First-principles data

When tetragonal NaAlSnSe4 (I-4) is calculated with PBEsol (remark: doubtful), the directional harmonic mean hole mass ⟨1/mh*⟩⁻¹ is 1.541 m0.
When tetragonal K2TlTaSe4 (I-42m) is calculated with r2SCAN+D3(BJ)-ATM (remark: doubtful), the directional harmonic mean hole mass ⟨1/mh*⟩⁻¹ is 1.040 m0.
When trigonal NaPbTlBr6 (P312) is calculated with HSE06 (remark: doubtful), the directional harmonic mean hole mass ⟨1/mh*⟩⁻¹ is 2.425 m0.
When cubic LaAlBr6 (Fm-3m) is calculated with AM05 (remark: doubtful), the directional harmonic mean hole mass ⟨1/mh*⟩⁻¹ is 1.403 m0.